Calculated properties

DFT-LDA run on ordered Mg0.5Cd0.5O (space group P4/nmm) finished: average electron effective mass = 0.22 m₀
DFT (PBE) run on Pt2CoSi6 (space group Immm) finished: volume = 15.2 A^3/atom
DFT (PBEsol) run on ZnMg2O3 (space group P-3m1), -1% (11-20) biaxial strain finished: lattice parameter a = 2.979 Å, c lattice constant = 7.235 Å, density = 4.800 g/cm3, mean NN distance = 2.086 Å, minimum distance from Mg to its nearest neighbors = 2.078 Å, longest center-to-vertex distance in the Mg coordination polyhedron = 2.110 Å
DFT (PBE) run on hcp Hf, under 3 GPa pressure finished: calculated bandgap energy = 0.00 eV; vs measured: Hf (hcp, P63/mmc) at ambient pressure: band gap 0 eV (a metal, no gap)
DFT (PBEsol) run on Na2Zn2CSe (space group P4mm) (remark: without LO-TO splitting) finished: highest Γ-point phonon frequency = 485 cm^-1
PBE+D3(BJ) run on AlB3P4 (space group Imm2) finished: density = 2.261 g/cm3, mean NN distance = 1.910 Å, lattice parameter a = 3.337 Å, lattice parameter b = 13.51 Å, c lattice constant = 5.975 Å, average distance from the P site to its first coordination shell = 1.911 Å
MACE-MPA-0 (machine-learned potential) run on TiP-type HfP finished: volume = 17.9 A^3/atom
PBE+D3(BJ) run on trigonal Se (space group P3221), under uniaxial strain of -0.8% in the [11-20] direction finished: strain energy = 0.132 meV per atom, σ_uniaxial (tensile > 0) = -0.201 GPa
HSE03 run on CrAgS2 (space group R3m), under uniaxial strain of +2% in the [0001] direction finished: calculated bandgap energy = 1.44 eV
DFT-LDA run on Au4InSn (space group C2) finished: average DOS within approximately ±0.2 eV of the Fermi level = 0.308 states/eV per atom
rVV10 run on PbGeSe2 (space group P-6m2) finished: calculated bandgap energy = 0.00 eV
MACE-MPA-0 (machine-learned potential) run on ordered In0.5Al1.5O3 (space group C2/m) (remark: without LO-TO splitting) finished: highest Γ-point phonon frequency = 832 cm^-1
SevenNet-0 (machine-learned potential) run on OsIrLi2O6 (space group R-3) finished: heat of formation = -1.27 eV per atom
r2SCAN meta-GGA run on Nb2TaB2 (space group P4/mbm), +1.5% (001) biaxial strain finished: lattice parameter a = 6.288 Å, c lattice constant = 3.275 Å, density = 9.962 g/cm3, mean NN distance = 2.257 Å, minimum distance from Ta to its nearest neighbors = 2.563 Å, longest center-to-vertex distance in the Ta coordination polyhedron = 2.835 Å
DFT (PBE) run on ordered Hf0.75Zr0.25O2 (space group P1) finished: directionally averaged hole effective mass (harmonic mean) = 2.286 m₀
PBE+U run on NbV2O6 (space group P-3m1) (remark: doubtful: the average over energy may be far from the value at the Fermi level itself, and can even change the other way) finished: average DOS within approximately ±0.2 eV of the Fermi level = 0.533 states/eV per atom